Simulation summary

formula & case & method & remark & E_t − E_v (+4/+3), a-In₂O₃ [eV] \\
\hline
O-vacancy defect with SH added, near the a-HfO₂/a-In₂O₃ heterointerface & 0.6 Å into the amorphous In2O3 from interface 1 & DFT-r2SCAN & one site in one model; one charge is only metastable; the glass itself may hold the carrier; the passivant doesn't stay bonded at the defect; includes a wider rearrangement of the stack; its depth differs with its charge; the same calculation in HSE06 missed its lab check & -0.06 \\